Calculated properties

crystal & symmetry & system & method & result & experiment \\
\hline
Cd$_3$BeSe$_4$ & P-43m, #215 & - & r2SCAN+rVV10 & a-axis lattice thermal conductivity at 300 K (r2SCAN, phonon BTE) 5.17 W/mK; κ$_L$ along b at 300 K (r2SCAN, phonon BTE) 5.17 W/mK; c-axis lattice thermal conductivity at 300 K from the Boltzmann transport equation with r2SCAN 5.17 W/mK; thermal-conductivity-weighted median phonon mean free path at 300 K from r2SCAN BTE calculations 68.9 nm; isotopically pure average lattice thermal conductivity at 300 K (r2SCAN, BTE) 5.31 W/mK; four-phonon (4ph) share of scattering among the phonons responsible for heat transport at 300 K from the Peierls–Boltzmann equation in r2SCAN 20.4 % & - \\
HfMoTe$_2$Se$_2$ & P-3m1, #164 & temperature: 300, bands: hse06, doping: 20 & r2SCAN's bands fitted to HSE06's (with spin-orbit coupling) & band gap (+) or band overlap (−) of the band structure used, in HSE06 with SOC 0.02 eV & - \\
Mg$_3$P$_2$ & P-3m1, #164 & - & r2SCANh & net magnetic moment μ 0.00 μB/atom & - \\
wurtzite BN & - & temperature: 300, grain: 20 & Boltzmann equation in r2SCAN+rVV10 & mean κ$_{lat}$ at T = 300 K obtained by solving the phonon Boltzmann equation with r2SCAN force constants 674.64 W/mK; lattice contribution to the thermal conductivity along the least conducting axis at 300 K, calculated by solving the BTE with the r²SCAN functional 635.34 W/mK; anisotropy factor κ$_{lat}$(max)/κ$_{lat}$(min) at T = 300 K from the BTE with the r2SCAN meta-GGA 1.09; mean relative phonon linewidth at 300 K (BTE, r2SCAN) 0.00 %; off-diagonal fraction κ$_{OD}$/κ$_L$ at 300 K (BTE, r2SCAN) 0.00 %; r²SCAN+rVV10 κ$_l$,avg at T = 300 K and grain size d = 20 nm 60.5 W/mK & BN (cubic, F-43m): thermal conductivity 6 W/(cm K) (300 K) \\
MgHfNi$_4$ & F-43m, #216 & - & r2SCAN & E$_f$ -0.38 eV per atom & - \\
Cd$_3$ZnSe$_4$ & P-43m, #215 & - & HSE06 & calculated E$_g$ (direct) 1.70 eV & - \\
PdSi$_{64}$ & P-43m, #215 & - & HSE06 with spin-orbit coupling where it matters, at 300 K & density of states effective mass of holes calculated with the HSE06 hybrid functional 1.32 m_e & - \\
YTaN$_2$ & P6$_3$/mmc, #194 & - & HSE06 & calculated E$_{gap}$ 0.00 eV & - \\